Computed values

crystal, space group, case, functional, remark, result
SrAl2PbO6, R32, -, LDA, doubtful: the gap is so narrow that the bands may be crossed or inverted, theoretical smallest direct gap 0.035 eV
AlGaNAs, Pmm2, -, PBEsol, -, volume 16 Å³ per atom
LaCoPb₆, P4/mmm, -, HSE06, without LO-TO splitting, top optical phonon 128 cm⁻¹
Cd₄MnS₄Se, I4̄, spins ferromagnetic, r2SCAN, -, energy of formation -0.8 eV per atom
InGaMgO4, R3m, -1.6% biaxial strain in the (0001) plane, r2SCAN, -, lattice constant a 3.289 Å; lattice constant c 25.66 Å; density 5.653 g/cm³; mean distance to the nearest neighbour 1.975 Å; shortest distance from O to its first shell of neighbours 1.900 Å; longest distance from O to its first shell of neighbours 2.178 Å
MoGe2, P6222, -, PBEsol+DMFT, -, largest lasting moment of a d shell in the paramagnet 0.086 μB; largest instantaneous moment of a d shell 1.727 μB; mass enhancement of the quasiparticles 1.071
Cd₆SnS₃Se₄, Cm, -1% biaxial strain in the (001) plane, r2SCAN, -, longest distance from Se to its first shell of neighbours 2.949 Å; strain normal to the (001) plane 0.908 %
TiNbRu₂Co₂, Imm2, +2.25% biaxial strain in the (010) plane, HSE06, -, theoretical band gap 0.0 eV